Calculations on Bi4 La1 Y3 [Cmmm, #65] with r2SCAN+rVV10 yield an electric field gradient V$_{zz}$ at La of -0.48 ×10²¹ V/m², an asymmetry parameter of the electric field gradient at La of 0.10, an absolute value of eQV_zz/h at the lanthanum nucleus of 2.39 MHz and a highest nuclear quadrupole resonance frequency of lanthanum of 0.511 MHz.